DFT results

PET-OMat-S+D3(BJ) (machine-learned potential) run on YAgSeTe (Cmm2), neutral Te-on-Se antisite, 32-atom cell, from the pure elements finished: formation energy = 0.67 eV
GGA-PBEsol run on LuS2 (P2_1/c) finished: lattice constant a = 7.688 Å, lattice constant b = 3.764 Å, lattice constant c = 7.615 Å, density = 7.206 g/cm³, mean distance to the nearest neighbour = 2.521 Å, β of the conventional cell = 90.03 °
GGA-PBEsol run on W3Ga (Pm-3n), Pb substituting for Ga, 1 in 8 finished: substitution energy = 2.98 eV
HSE12 run on Cr8N (P4_2/mnm), (100) surface, 8.2 Å film finished: density of states within about 0.2 eV of the Fermi level = 0.449 states/eV per atom
HISS run on TaGa2Al, (100) film, about 11 Å thick ({110} on the underlying tetragonal axes), with Sn for the outermost Al finished: work function = 4.71 eV
HISS run on SrPdF5 (C2/c), Ir substituting for Pd, 1 in 4 finished: calculated widest gap near the Fermi level = 2.554 eV, calculated gap between filled and empty levels = 2.554 eV, net spin moment of the cell = 1 μB, largest spin moment on one atom = 0.693 μB
r²SCAN run on ordered W0.75Mo0.25C (P-6m2), neutral Mo vacancy, 32-atom cell finished: density of states within about 0.4 eV of the Fermi level = 0.210 states/eV per atom
GGA-PBEsol run on Pb2U (Cmmm), (100) surface, 4.5 Å film finished: magnetic moment = 0.54 μB per atom
GGA-PBEsol run on IrCo2Pt (P4/nmm) finished: magnetic moment = 0.85 μB per atom
SCAN+rVV10 run on HfZrB4 (P6/mmm), Ti substituting for Zr, 1 in 4 finished: substitution energy = 0.21 eV
PET-MAD-S 1.6 (machine-learned potential) run on aluminum antimonide (P4_2/mnm) finished: formation energy = -0.19 eV per atom; vs observed: AlSb (zincblende, F-43m): formation enthalpy -50.2 kJ/mol (300 K)
PET-OMAD-S (machine-learned potential) run on AsCuGa2Se2 (I-4m2), Sn atom occupying an As lattice site, 1 in 9 finished: substitution energy = 1.29 eV